Calculated properties

formula  space group  theory  result
Mg16TiAl12  I-43m  r2SCAN  nearest neighbours (Al–Al) 2.63 Å; nearest neighbours (Mg–Al) 2.88 Å; nearest neighbours (Mg–Mg) 3.03 Å; nearest neighbours (Mg–Ti) 3.09 Å
Cs2BaAs2O6  C2/m  r2SCAN  nearest neighbours (As–O) 1.69 Å; nearest neighbours (Ba–O) 2.65 Å; nearest neighbours (Cs–O) 3.19 Å
CaPtGeSi2  I4mm  r2SCAN  nearest neighbours (Pt–Si) 2.39 Å; nearest neighbours (Pt–Ge) 2.47 Å; nearest neighbours (Ca–Ge) 3.18 Å
C16H16NOP  P21  r2SCAN+rVV10  nearest neighbours (C–H) 1.08 Å; nearest neighbours (C–N) 1.36 Å; nearest neighbours (C–O) 1.36 Å; nearest neighbours (C–C) 1.38 Å; nearest neighbours (C–P) 1.73 Å
Cs5IO6  C2/m  r2SCAN  nearest neighbours (I–O) 1.91 Å; nearest neighbours (Cs–O) 2.90 Å
BaGa2Sb2  Pnma  r2SCAN+rVV10  nearest neighbours (Ga–Ga) 2.50 Å; nearest neighbours (Ga–Sb) 2.66 Å; nearest neighbours (Ba–Ga) 3.36 Å
AgCuI2Br6  P-1  r2SCAN+rVV10  nearest neighbours (Cu–Br) 2.42 Å; nearest neighbours (Ag–Br) 2.59 Å; nearest neighbours (I–Br) 2.65 Å
WRh3Ir2  Pmmn  r2SCAN  nearest neighbours (Rh–Ir) 2.68 Å; nearest neighbours (W–Rh) 2.68 Å
PdCuSb2  P-3m1  r2SCAN  nearest neighbours (Pd–Cu) 2.64 Å; nearest neighbours (Pd–Sb) 2.75 Å
Mo2AsS2  P21/m  r2SCAN  nearest neighbours (Mo–S) 2.34 Å; nearest neighbours (Mo–As) 2.69 Å
Zr5P2Se4  R-3m  r2SCAN+rVV10  nearest neighbours (Zr–P) 2.56 Å; nearest neighbours (Zr–Se) 2.69 Å
SrAg2PbCl8  P-1  r2SCAN+rVV10  nearest neighbours (Ag–Cl) 2.45 Å; nearest neighbours (Pb–Cl) 3.00 Å; nearest neighbours (Sr–Cl) 3.00 Å
RhAl6  Cmcm  r2SCAN  nearest neighbours (Rh–Al) 2.51 Å
LaPt3Ga2  P6/mmm  r2SCAN  nearest neighbours (Pt–Ga) 2.58 Å; nearest neighbours (La–Ga) 3.25 Å
Bi2MnIrO8  Cmmm  r2SCAN+U  nearest neighbours (Ir–O) 1.90 Å; nearest neighbours (Mn–O) 1.93 Å; nearest neighbours (Bi–O) 2.18 Å
PuH2Br6  C2/c  r2SCAN+rVV10  nearest neighbours (H–Br) 1.44 Å; nearest neighbours (Pu–Br) 2.64 Å